Computed values

the gas-phase oxidative addition MoCp(CO)(NO) + SiH2Cl2 → MoH(SiHCl2)Cp(CO)(NO) | r²SCAN-D4//ωB97X-D3(BJ) (ωB97X-V for some structures) (remark: the same calculation in ωB97M-V missed its lab check on transition metals' reaction enthalpies; the bond is only partly broken in the product) | reaction enthalpy ΔHr (298 K): -176.1 kJ/mol
the gas-phase reaction TaH3Cp2 → TaHCp2 + H2 | CCSD(T)//PBE0-D3(BJ) (remark: not checked against measurements) | heat of reaction, ΔH, at 298 K: 130.8 kJ/mol
gas-phase reaction CH2CHCHCCH2 → CH2CCHCCH + H2 | r²SCAN-D4//PBE0-D3(BJ) (remark: not checked against measurements) | heat of reaction, ΔH, at 298 K: 195.4 kJ/mol
gas-phase oxidative addition IrCp(CO) + CH3OH → IrH(CH3O)Cp(CO) | ωB97M-V//ωB97X-D3(BJ) (remark: this method missed its lab check on transition metals' reaction enthalpies; strong spin-orbit coupling is left out) | reaction enthalpy ΔHr (298 K): -133.7 kJ/mol | Gibbs free energy of reaction at 100 °C and 1 bar: -64.6 kJ/mol | Gibbs free energy of reaction at 200 °C and 1 bar: -45.7 kJ/mol | Gibbs free energy of reaction at 300 °C and 1 bar: -26.9 kJ/mol | Gibbs free energy of reaction at 400 °C and 1 bar: -8.2 kJ/mol
gas-phase ligand-exchange reaction NbCl5 + Al(CH3)3 → Nb(CH3)Cl4 + Al(CH3)2Cl | PW6B95-D3(BJ)//ωB97X-D3(BJ) (remark: not checked against measurements) | reaction enthalpy ΔHr (298 K): -51.4 kJ/mol
gas-phase reaction Ru(CH3)Cp(CO)2 → RuCp(CO)2 + CH3 | r²SCAN-D4//PBE0-D3(BJ) (remark: not checked against measurements) | heat of reaction, ΔH, at 298 K: 216.2 kJ/mol
gas-phase reaction InI3 + H2O → InI2(OH) + HI | r²SCAN-D4//PBE0-D3(BJ) (remark: not checked against measurements) | ΔrH(298 K): 107.1 kJ/mol
gas-phase reaction GeBr4 + H2S → GeBr3(SH) + HBr | ωB97M-V//PBE0-D3(BJ) (remark: not checked against measurements) | ΔrH(298 K): 23.4 kJ/mol | reaction Gibbs energy, ΔrG, at T = 298 K and p = 1 bar: 18 kJ/mol | reaction Gibbs energy, ΔrG, at T = 500 K and p = 1 bar: 14 kJ/mol | reaction Gibbs energy, ΔrG, at T = 700 K and p = 1 bar: 10 kJ/mol
gas-phase ligand-exchange reaction NbI5 + Zn(C2H5)2 → Nb(C2H5)I4 + Zn(C2H5)I | PW6B95-D3(BJ)//ωB97X-D3(BJ) (remark: not checked against measurements) | reaction enthalpy ΔHr (298 K): -65.2 kJ/mol
vapor-phase abstraction reaction of Zn(C2H5)2 with hydrogen atoms producing Zn(C2H4)(C2H5) and H2 | r²SCAN-D4//ωB97X-D3(BJ) | reaction enthalpy ΔHr (298 K): -61.0 kJ/mol
the gas-phase oxidative addition Rh(C2H4)Cp + CH4 → RhH(C2H4)(CH3)Cp | r²SCAN-D4//ωB97X-D3(BJ) (remark: the same calculation in ωB97M-V missed its lab check on transition metals' reaction enthalpies) | reaction enthalpy ΔHr (298 K): -49.3 kJ/mol
the gas-phase reaction TeH(NEt2) → Te + HNEt2 | r²SCAN-D4//PBE0-D3(BJ) (remark: not checked against measurements; spin-orbit coupling is treated only roughly) | ΔrH(298 K): 50.5 kJ/mol